α-cristobalite SiO2(101) slab bearing 4.9 single silanols (≡Si-OH) per square nanometer of surface, gain peak (mostly the O-H stretch of OH bonded to Hf) in the infrared difference spectrum (after less before, reacting groups only, field normal to the surface, 20 cm-1 line width) of the step Hf-O-H* + HfCl4 → Hf-O-HfCl3* + HCl (earlier: HfCl4 binds at O-H and loses Cl as HCl, then H2O replaces the grafted group's Cl with OH, releasing HCl (three times)), cell area 1.6 nm² / r²SCAN+rVV10 (remark: not checked against measurements; the product may have lower forms) / IR intensity gain per cell, expressed as a single line of equal peak height 35 km/mol
InGaZnO4 in the amorphous phase, O atom (bonded to 2 In, 1 Ga and 1 Zn; 3.41 Å from the defect) at interstitial H (charge +1; as a hydroxyl; nearest metals Zn at 2.4 Å, Ga at 2.5 Å, In at 2.8 Å, In at 2.9 Å and Zn at 2.9 Å) / r2SCAN (remark: not checked against measurements; a learned potential made the glass; includes a lasting rearrangement of the glass; without the cell's charged background, about 0.2 eV higher per unit of positive charge; with the core hole its sign may differ) / O 1s binding energy shift in the initial-state approximation, relative to the O mean in the pristine film -0.17 eV / change in the atom's initial-state O 1s binding energy on introducing the defect 0.11 eV
H2S on fluorinated monoclinic HfO2(-111) with 18.3 F/nm², molecularly adsorbed at 0.76 per nm² / r²SCAN+rVV10 (remark: the surface is metastable, as it has a lower form; a bond of the surface opens) / substrate deformation energy E_def,sub 0.40 eV / molecular deformation energy on adsorption 0.00 eV / adsorbate-slab interaction energy, excluding deformation energies -1.06 eV / change in nonlocal dispersion energy on adsorption -0.20 eV / change in zero-point energy upon adsorption 0.10 eV / highest harmonic wavenumber of the adsorbate 2698 cm-1
Si(100)-(2×1) with one OH and one H coadsorbed on each dimer in a non-alternating arrangement along the row, Ga atom (bonded to 3 C, and to O of the surface) of intact adsorbed GaEt3, surface coverage 0.85 nm⁻² / r²SCAN ΔSCF on r²SCAN+rVV10 geometries (remark: its lab check passed, but had no case like this; its calibration, in a metal, may not carry over) / Ga 2p3/2 BE (vs. E_vac of the adsorbate-free surface, one-point calibration to experiment) 1120.65 eV